We ran ωB97M-V with measured sublimation enthalpies on the reaction Mo(N(CH3)2)4(g) + 8/7 HCHO(g) → Mo(s) + 24/7 HN(CH3)2(g) + 4/7 HCN(g) + 8/7 CO(g) + 4/7 CH3(g) (remark: this method missed its lab check) and found that its 298 K reaction enthalpy is -0.56 eV. When the reaction Ru(C2H5)Cp(CO)2(g) + 2 HCHO(g) → Ru(s) + 7/2 C2H2(g) + 4 CO(g) + 7/2 H2(g) is calculated with ωB97M-V with measured sublimation enthalpies (remark: this method missed its lab check), the 298 K reaction enthalpy is 8.19 eV. We ran ωB97M(2) with measured sublimation enthalpies on the reaction Rh(Me-amd)(CO)2(g) + 6 N2O(g) → Rh(s) + 4 CO2(g) + 2 HCN(g) + 7/2 H2(g) + 6 N2(g) (Me-amd: N,N'-dimethylacetamidinate) (remark: the same calculation in ωB97M-V missed its lab check) and found that its 298 K reaction enthalpy is -16.07 eV. We ran CCSD(T) with measured sublimation enthalpies and rev-vdW-DF2's formation energy of the solid on the reaction Ni(CO)₄(g) + 2 SiH₂I₂(g) → NiSi₂(s) + 4 CO(g) + 2 H₂(g) + 2 I2(g) and found that its 298 K reaction enthalpy is 3.22 eV. When the reaction IrCl(CO)3(g) + Al(CH3)3(g) + 1/2 H2(g) → Ir(s) + Al(CH3)2Cl(g) + 3 CO(g) + CH4(g) is calculated with ωB97M(2) with measured sublimation enthalpies (remark: the same calculation in ωB97M-V missed its lab check), the 298 K reaction enthalpy is 0.00 eV. We ran CCSD(T) with measured sublimation enthalpies and rev-vdW-DF2's formation energy of the solid on TiSi₂(s) growth from Ti(C₆H₆)₂ and Si₂H₆ vapors with 2 C₆H₆ and 3 H₂ as gaseous by-products per formula unit and found that its 298 K reaction enthalpy is -2.21 eV. When the reaction TaCl5(g) + 11 SiH2Cl2(g) → TaSi2(s) + 9 SiHCl3(g) + 13/2 H2(g) is calculated with ωB97M(2) with measured sublimation enthalpies and rev-vdW-DF2's formation energy of the solid (remark: the same calculation in ωB97M-V missed its lab check), the 298 K reaction enthalpy is -2.40 eV. When the reaction 1/2 [Cu(iPr-amd)]2(g) + 3 AlH3(N(CH3)3)(g) → CuAl2(s) + AlH2(iPr-amd)(g) + 3 N(CH3)3(g) + 7/2 H2(g) (iPr-amd: N,N'-diisopropylacetamidinate) is calculated with ωB97M-V with measured sublimation enthalpies and rev-vdW-DF2's formation energy of the solid (remark: this method missed its lab check), the 298 K reaction enthalpy is -1.24 eV. We ran ωB97M-V with measured sublimation enthalpies and rev-vdW-DF2's formation energy of the solid on the reaction NbCp(CO)4(g) + 2 SiHCl3(g) + 17/6 H2(g) → NbSi2(s) + 5/3 CH3CCH(g) + 4 CO(g) + 6 HCl(g) (remark: this method missed its lab check) and found that its 298 K reaction enthalpy is 6.68 eV. When the reaction MoH2Cp2(g) + 2 SiH4(g) → MoSi2(s) + 2 CpH(g) + 4 H2(g) is calculated with ωB97M(2) with measured sublimation enthalpies and rev-vdW-DF2's formation energy of the solid (remark: the same calculation in ωB97M-V missed its lab check), the 298 K reaction enthalpy is -1.51 eV. When the reaction Al(C2H5)3(g) + Rh(CH2CHCH2)(CO)2(g) → RhAl(s) + CH3CHCH2(g) + 3 C2H4(g) + 2 CO(g) + H2(g) is calculated with ωB97M-V with measured sublimation enthalpies and rev-vdW-DF2's formation energy of the solid (remark: this method missed its lab check), the 298 K reaction enthalpy is -0.06 eV.